First-principles data

When Mg2In2I3BrCl2 [Fmmm] is calculated with r2SCAN, the orientationally averaged effective hole mass (harmonic average) is 0.499 m_0 and the highest Γ-point phonon frequency of the simulation cell is 346.5 cm-1.

We ran HISS on CaMnF6 [R-3] (+0.5% biaxial strain in the (0001) plane) and found that its calculated E_gap is 6.85 eV.